Q: What does CCSD(T)//ωB97X-D3(BJ) give for the gas-phase dissociative ionization e⁻ + GeMe(vinyl) → Ge(vinyl) + CH3⁺ + 2 e⁻ (remark: not checked against measurements)?
A: The 0 K thermochemical limit for the reaction is 12.59 eV.